Simulation summary

Q: What does r²SCAN+rVV10 give for Sc$_{15}$Os$_{5}$C$_{19}$ (space group P2/m, monoclinic)?
A: The highest plasma frequency is 2.91 eV and the ratio of the highest to the middle plasma frequency is 2.5.

Q: What does r²SCAN+rVV10 give for Sc$_{2}$OsC$_{2}$ (space group Pnma, orthorhombic)?
A: The highest plasma frequency is 3.32 eV and the ratio of the highest to the middle plasma frequency is 1.4.

Q: What does r²SCAN+rVV10 give for Au$_{2}$PbP$_{2}$ (space group Cmcm, orthorhombic)?
A: The highest plasma frequency is 5.52 eV and the ratio of the highest to the middle plasma frequency is 1.1.

Q: What does r²SCAN+rVV10 give for Er$_{15}$Ga$_{2}$Si$_{14}$ (space group Imm2, orthorhombic)?
A: The highest plasma frequency is 5.20 eV and the ratio of the highest to the middle plasma frequency is 2.8.